Task: estimate the rev-vdW-DF2 result for an ordered monolayer of the amine C10H6F17N (R-NH2 → RNH2*, R = 1H,1H,2H,2H-perfluorodecyl) on bare CoSi2(111), ending in a Si-Co-Si trilayer (molecules packed at 2.73 per nm², 1 to a cell).
Answer: number of gauche dihedrals in the tail chains 0 per cell, average number of molecule–surface bonds 1 per molecule and N_ads–Si_surf bond distance 2.00 angstrom